First-principles data

Within PBEsol, a random distribution of interstitial hydrogen in tetragonal CuAl2 (copper dialuminide) (I4/mcm, #140) (c = 11.9/100 per lattice site) is found to have a root mean square deviation (RMSD) of atomic positions from the lattice sites of 0.17 angstrom, a largest principal strain against the perfect crystal at equal volume (in any cell, uncertain by up to 2 points) of 2.2 % and an average number of Al neighbors per interstitial atom of 2.
Random substitution of silicon by tungsten in tetragonal WSi2 (tungsten silicide) (I4/mmm, #139) (defect-to-lattice-site ratio 12.2:100, corresponding to 18% of the silicon positions) was studied in PBEsol (remark: a cell changed shape, which a film might not allow), where its root mean square deviation (RMSD) of atomic positions from the lattice sites equals 0.20 angstrom and its largest principal strain against the perfect crystal at equal volume (in any cell, uncertain by up to 2 points) equals 3.1 %.
Randomly placed Ta atoms on Si sites in TaSi2 (P6222) (12.2 per 100 lattice sites, or 18% of the Si sites) was studied in PBEsol, where its root mean square deviation (RMSD) of atomic positions from the lattice sites equals 0.17 angstrom and its largest principal strain against the perfect crystal at equal volume (in any cell, uncertain by up to 2 points) equals 2.2 %.
Random substitution of nitrogen by sulfur in trigonal Ta2N (tantalum heminitride) (P-3m1, #164) (defect-to-lattice-site ratio 12.1:100, corresponding to 36% of the nitrogen positions) was studied in PBEsol, where its root mean square deviation (RMSD) of atomic positions from the lattice sites equals 0.17 angstrom and its largest principal strain against the perfect crystal at equal volume (in any cell, uncertain by up to 2 points) equals 1.0 %.
Within PBEsol, Ti lattice sites left vacant at random in tetragonal Al3Ti (titanium trialuminide) (I4/mmm, #139) (tetragonal D022, Ti-site defect fraction 25%, equivalent to 6.2 in every 100 lattice sites) is found to have a root mean square deviation (RMSD) of atomic positions from the lattice sites of 0.07 angstrom and a largest principal strain against the perfect crystal at equal volume (in any cell, uncertain by up to 2 points) of 1.2 %.
Within PBEsol, randomly placed P atoms on Si sites in CoSi2 (Fm-3m) (2.9 per 100 lattice sites, or 4% of the Si sites) is found to have a root mean square deviation (RMSD) of atomic positions from the lattice sites of 0.03 angstrom and a largest principal strain against the perfect crystal at equal volume (in any cell, uncertain by up to 2 points) of 0.3 %.
Within PBEsol, random substitution of carbon by oxygen in cubic TiC (titanium monocarbide) (Fm-3m, #225) (defect-to-lattice-site ratio 5.8:100, corresponding to 12% of the carbon positions) is found to have a root mean square deviation (RMSD) of atomic positions from the lattice sites of 0.04 angstrom and a largest principal strain against the perfect crystal at equal volume (in any cell, uncertain by up to 2 points) of 0.1 %.
Within PBEsol, random substitution of silicon by phosphorus in tetragonal MoSi2 (moly disilicide) (I4/mmm, #139) (defect-to-lattice-site ratio 12.2:100, corresponding to 18% of the silicon positions) is found to have a root mean square deviation (RMSD) of atomic positions from the lattice sites of 0.03 angstrom and a largest principal strain against the perfect crystal at equal volume (in any cell, uncertain by up to 2 points) of 0.2 %.